Simulation summary

amorphous InGaZnO4, 12 O atoms (those within 4 Å of the defect) at interstitial H (charge -1; as H on metal; nearest metals In at 1.9 Å, Ga at 2.0 Å, Zn at 2.6 Å, Ga at 3.1 Å and Zn at 3.4 Å) by r2SCAN (remark: not checked against measurements; a learned potential made the glass; usually not the lowest form at this charge; without the cell's charged background, about 0.2 eV higher per unit of positive charge) => average defect-induced change in the initial-state O 1s binding energy of the same atoms -0.11 eV